Calculated properties

| Compound | Case | Functional | Remark | Result |
|---|---|---|---|---|
| nitrogen-doped GaSb (F-43m) with a dopant concentration of 5.5×10²⁰ atoms/cm³ (3.12% of the antimony replaced) | neutral dopants in a periodic supercell, lattice constants fixed at the undoped r2SCAN+rVV10 values, without SOC | LAK on r²SCAN geometries | not checked against measurements; the doped cell is a semimetal | energy of the L valley above the CBM (undoped) 0.126 eV; CBM-referenced energy of the pristine host's conduction valley at 0.81 of the Γ→X path 0.455 eV |
| AlSb (F-43m) with Cd on 1.56% of the Al sites (2.7×10²⁰ cm⁻³) | periodic array of neutral dopants, at the undoped r2SCAN+rVV10 lattice, no spin-orbit coupling | LAK on r²SCAN geometries | not checked against measurements | energy of the L valley above the CBM (undoped) 0.216 eV; dopant-induced change in the L-valley offset from the conduction band edge -0.004 eV; energy of the Γ valley above the CBM (undoped) 0.706 eV; dopant-induced change in the offset of the zone-center conduction valley from the band edge 0.001 eV |
| GaP (F-43m) with Si on 3.12% of the P sites (7.7×10²⁰ cm⁻³) | periodic array of neutral dopants, at the undoped r2SCAN lattice, no spin-orbit coupling | TASK on r²SCAN geometries | not checked against measurements | energy of the L valley above the CBM (undoped) 0.232 eV; dopant-induced change in the L-valley offset from the conduction band edge 0.013 eV; energy of the Γ valley above the CBM (undoped) 0.797 eV; dopant-induced change in the offset of the zone-center conduction valley from the band edge 0.071 eV |
| zinc-doped SiGe (F-43m) with a dopant concentration of 3.7×10²⁰ atoms/cm³ (1.56% of the silicon replaced) | ordered alloy phase, periodic dopants in the neutral charge state, undoped r2SCAN lattice vectors, spin-orbit effects omitted | TASK on r²SCAN geometries | not checked against measurements | energy of the L valley above the CBM (undoped) 0.541 eV; dopant-induced change in the L-valley offset from the conduction band edge -0.009 eV |
| nitrogen-doped ZnTe (F-43m) with a dopant concentration of 2.8×10²⁰ atoms/cm³ (1.56% of the tellurium replaced) | neutral dopants in a periodic supercell, lattice constants fixed at the undoped r2SCAN+rVV10 values, without SOC | TASK on r²SCAN geometries | not checked against measurements | energy of the L valley above the CBM (undoped) 0.262 eV |